DFT results

Task: estimate the HISS result for a regular Si-N bond in the near-interface region between nitrided SiO2 and the polar faces of 4H-SiC (1.2 Å into the 4H-SiC from interface 2, the C face, (000-1), of 4H-SiC against nitrided SiO2, total charge 0, reaction: among the atoms of Si-N + H2O, a step that breaks O-H and forms N-H and Si-O) (remark: one path at one site in one model; a more direct path may be much lower; not checked against measurements).
Answer: apparent reaction barrier measured from the isolated neutral site and gaseous H2O 1.63 eV

Task: estimate the ωB97M-V/SMD//B3LYP-D4 result for the first intermediate in the aqueous cleavage of the Ge-Si bond of GeH2(OH)-SiH3 (a cluster model of SiGe) by OH⁻ with N(CH3)4⁺ (3 further explicit waters, etchant at 1 mol/L, its parts already together, associative path; at this point: adduct).
Answer: Wiberg bond index of the Ge–Si bond to the leaving group 0.97, IAO net charge q(Ge) of the central atom 0.65 e and charge of the departing Si atom in the intrinsic atomic orbital basis 0.39 e

Q: What does DD-PBE0 on HSE06 geometries give for Au on Si's site next to interstitial vanadium (V, which isn't a vacancy) in diamond cubic Si (space group Fd-3m) (charge +1, spin 1/2, about C2v symmetry) (remark: the ground state is unsure; may be spin-contaminated)?
A: The sum of Au atomic spin populations is -0.22 electrons, the sum of Si atomic spin populations is -0.58 electrons and the sum of V atomic spin populations is 1.80 electrons.

Task: estimate the RPBE//rev-vdW-DF2 result for N2H4 adsorbed on Mo(321) precovered with 9.0 CO per nm² (1.11 nm² cell) (remark: the same calculation in rev-vdW-DF2 missed its lab check on clean surfaces; the layer rearranges into a lower form than its reference; the layer has a lower arrangement that the search missed; the search may have missed a lower arrangement of the layer).
Answer: adsorption energy E_ads (negative = bound) -1.26 eV

Task: estimate the r2SCAN with HSE06 band edges result for Ni on Si's site in Si2CN4 (space group Aea2) (with chemical potentials relative to the elements of 0 eV for Ni and -2.98 eV for Si) (remark: the host itself is unstable; the chemical potentials are unsure; an unsure finite-size correction; not checked against measurements).
Answer: charge-state -3 formation energy (EF at the VB maximum) 13.63 eV and charge-state -4 formation energy (EF at the VB maximum) 19.56 eV

Q: What does rev-vdW-DF2 give for the band of the O-H stretch of OH bonded to Ga (one mode per cell) at the reacting site before the step O-SiH2(NEt2)* + H2O → O-SiH2(OH)* + HNEt2 (earlier: SiH2(NEt2)2 binds at O-H and loses NEt2 as HNEt2) on amorphous InGaZnO4 with 6.9 OH per nm² (1.2 nm² cell) (remark: not checked against measurements; one small patch, and a learned potential made the glass)?
A: The out-of-plane IR intensity per cell is 1.8 km/mol.

Q: What does r2SCAN meta-GGA give for an O atom (bonded to 1 Ga and 3 Zn; 3.42 Å from the defect) at interstitial H (charge +1; as a hydroxyl; nearest metals Zn at 2.4 Å, Zn at 2.4 Å, Zn at 2.5 Å, Ga at 2.6 Å and Zn at 2.6 Å) in amorphous phase of In-Ga-Zn-O with 1:3:6 cation stoichiometry (remark: such values missed their lab check; a learned potential made the glass; the sign means little, as η is near 1)?
A: The C_Q(¹⁷O) is 2.46 MHz and the quadrupole asymmetry parameter η is 0.93.

Q: What does r2SCAN molecular dynamics give for a knocked-on silicon atom in disilicon dinitride oxide (Si2N2O) (sinoite-type, a > b > c, 3 N + 1 O coordinated site, 200 atoms, T = 0 K, PKA direction [0.15 0.22 -1], 48° off the closest bond, passing 0.8 Å from the N atom 3.1 Å ahead, one run with a 61.6 eV recoil)?
A: The displacement of the primary knock-on atom from its lattice site at 413.06 fs is 0.36 Å and the displacement of the primary knock-on atom from its lattice site at 620.26 fs is 0.19 Å.